{"formula": "Au2Bi3", "sg": "P63/mmc", "xc": "r²SCAN+rVV10", "nearest-neighbour Au–Au distance [Å]": 2.81, "dNN(Au–Bi) [Å]": 2.93}
{"formula": "C12H18O4", "sg": "Cc", "xc": "r²SCAN+rVV10", "dNN(H–O) [Å]": 0.99, "dNN(C–H) [Å]": 1.09, "dNN(C–O) [Å]": 1.42}
{"formula": "La2Ru12As7", "sg": "P-6", "xc": "r2SCAN", "dNN(Ru–As) [Å]": 2.31, "dNN(La–As) [Å]": 3.08}
{"formula": "LaIrP", "sg": "P213", "xc": "r2SCAN", "dNN(Ir–P) [Å]": 2.31, "dNN(La–P) [Å]": 2.98}
{"formula": "Y2Pt2Sn", "sg": "P4/mbm", "xc": "r2SCAN", "nearest-neighbour Pt–Pt distance [Å]": 2.82, "dNN(Y–Pt) [Å]": 2.86, "dNN(Pt–Sn) [Å]": 3.04}
{"formula": "Sc5Sn2Ge2", "sg": "Cmce", "xc": "r2SCAN", "dNN(Sc–Ge) [Å]": 2.74, "dNN(Sc–Sn) [Å]": 2.92}
{"formula": "K3WOS3Cl", "sg": "Pca21", "xc": "r²SCAN+rVV10", "dNN(W–O) [Å]": 1.75, "dNN(W–S) [Å]": 2.21, "dNN(K–O) [Å]": 2.69, "dNN(K–Cl) [Å]": 3.07}
{"formula": "Y5AgAu4", "sg": "P4/mmm", "xc": "r2SCAN", "dNN(Y–Au) [Å]": 3.07, "dNN(Y–Ag) [Å]": 3.15}